Simulation summary

When triclinic scandium copper oxide Sc₃CuO₆ (P1̄) (+3% biaxial strain parallel to (010)) is calculated with PBEsol, the cell volume per atom is 11.1 Å³/atom.